DFT results

With DFT (r2SCAN), we obtain for the neutral V_N defect in delta′-dititanium nitride (I41/amd, #141) (in the nitrogen-rich limit, using a cell of 30 atoms) a formation energy of 4.83 eV.

Calculations on the neutral Mg_i defect in Pb2Mg3As2O2 (I4/mmm, #139) (36 atoms per supercell, pure elements as reference) with r2SCAN+rVV10 (remark: doubtful: it includes the strain energy of another functional's geometry) yield a formation energy of 1.95 eV.

With rev-vdW-DF2, we obtain for the neutral V_Sb defect in rhombohedral antimony tritelluride (R-3m, #166) (in the antimony-rich limit, using a cell of 35 atoms) (remark: doubtful) a formation energy of 1.39 eV.

With DFT (PBE), we obtain for the neutral S_W defect in WMoS2Se2 (P3m1, #156) (24 atoms per supercell, pure elements as reference) (remark: doubtful: it includes the strain energy of another functional's geometry) a formation energy of 5.98 eV.